First-principles data

| formula | space group | method | real part of the relative permittivity at 633 nm | absorptive part ε_2 of the complex permittivity for 633 nm light |
|---|---|---|---|---|
| Cu3Si | P63/mmc | r2SCAN | 0.30 | 8.1 |
| MnTeS | P3m1, trigonal | r2SCAN+rVV10 | 6.2 | 16 |
| Au4GaSn | Cmc21 | r2SCAN | -24 | 18 |
| IrZn₂ | P4/mmm, tetragonal | r2SCAN | -7.3 | 6.6 |
| ordered ZrCu₂Ga₀.₅Al₀.₅ | P-3m1, trigonal | r2SCAN | 12 | 24 |
| HfTaNb₂C₄ | P2/m, monoclinic | r2SCAN | -2.6 | 8.7 |
| CaNiZnSi₂ | I-4m2, tetragonal | r2SCAN | 6.3 | 9.0 |
| Sr2NiO3Cl | P4/nmm | r2SCAN+U | 3.3 | 0.91 |